Computed values

Li4ZrS4 in I-42m
functional: r2SCAN
ΔEf: -1.54 eV/atom

CdHgS2 in Cm
functional: B3LYP
computed band-gap energy: 1.41 eV

LiLaPd in P-62m
functional: PBEsol
density of electronic states g(E) within roughly 0.2 eV on either side of the Fermi level: 0.572 states/eV per atom

AgPbSeF in P4/nmm
functional: LDA
hole eff. mass (directional harmonic avg.): 0.508 m_e

orthorhombic caesium lead bromide, -1.5% biaxial strain in the (010) plane
functional: r2SCAN
lattice parameter a: 9.703 Å
unit-cell parameter b: 4.671 Å
unit-cell edge length c: 16.69 Å
density ρ: 5.092 g/cm³
mean distance to the closest neighbouring atom: 3.111 Å
shortest Pb nearest-neighbour distance: 2.858 Å
expt.: CsPbBr3 (perovskite, Pnma): a = 5.874 Å (on the paper's own axes); unstrained CsPbBr3 (orthorhombic, Pnma): density 4.86 g/cm³

MoCu4 in I4/m
functional: vdW-DF2
ΔEf: 0.30 eV/atom

ScTiRu in Pmmm
functional: LDA
computed band-gap energy: 0.00 eV

BaSrZr2O6 in R3m, at 10 GPa
functional: PBEsol
remark: doubtful: the cell's symmetry or starting geometry may have kept it from a lower structure
mean distance to the closest neighbouring atom: 2.204 Å
shortest Sr nearest-neighbour distance: 2.859 Å
maximum distance from Sr to its first-shell neighbors: 2.859 Å

Si2C3 in R3m, at 4 GPa
functional: r²SCAN+rVV10
mean distance to the closest neighbouring atom: 1.720 Å
shortest C nearest-neighbour distance: 1.537 Å
maximum distance from C to its first-shell neighbors: 1.884 Å

chromium gallium carbide MAX phase
functional: SevenNet-0 (machine-learned potential)
ΔEf: -0.25 eV/atom

CePd2In in Fm-3m
functional: optPBE-vdW
remark: without LO-TO splitting
highest optical phonon frequency at Γ: 130 cm^-1

MgAl2PbO6 in R3
functional: HSE06
computed min. direct gap: 3.131 eV
hole eff. mass (directional harmonic avg.): 2.742 m_e

NiPd2Fe in P4/mmm, +1% biaxial strain in the (001) plane
functional: r2SCAN
computed band-gap energy: 0.00 eV

copper monoxide (CuO) in P4/nmm
functional: LDA
remark: doubtful: it includes the strain energy of another functional's geometry
ΔEf: -0.57 eV/atom
expt.: CuO (monoclinic, C2/c): formation enthalpy -155 kJ/mol (298 K)

HfGe3O8 in P-1, P-1 order with 46% unlike pairs
functional: PBEsol0
computed band-gap energy: 5.22 eV

Na4HgP2 in R-3m
functional: LDA
electron effective mass: 0.21 m_e

NaAg2VS3Se in Cm
functional: PBEsol
remark: doubtful
electron effective mass: 2.57 m_e

Mn6Ge2P in P-62m, spins ferromagnetic
functional: HSE06
density of electronic states g(E) within roughly 0.2 eV on either side of the Fermi level: 0.161 states/eV per atom
degree of spin polarisation around EF: 33.12 %
maximum local spin moment: 3.772 μ_B

Nb5W4Mo in P4/mmm
functional: HSE06
min. optical phonon freq. at Γ (imag. as negative): 39.16 cm^-1

Ti3MoAl2 in Cmmm
functional: EAM (force field)
remark: without LO-TO splitting
highest optical phonon frequency at Γ: 293 cm^-1

Fe3Co2Al3 in R3m, at 3 GPa
functional: PET-OMat-S (machine-learned potential)
V/N: 11.3 Å3/atom

Hg2PbS3 in P-3m1
functional: MACE-MPA-0 (machine-learned potential)
elastic stiffness c11: 77.99 GPa
elastic stiffness c12: 62.78 GPa
elastic stiffness c13: 50.24 GPa
elastic stiffness c33: 90.45 GPa
elastic stiffness c44: 4.47 GPa

Cu2NiMoO6 in R3
functional: SevenNet-0 (machine-learned potential)
bulk modulus: 112 GPa

MoMn2Al5 in I4/mmm
functional: r2SCAN
density of electronic states g(E) within roughly 0.2 eV on either side of the Fermi level: 0.438 states/eV per atom
degree of spin polarisation around EF: 18.77 %
maximum local spin moment: 2.774 μ_B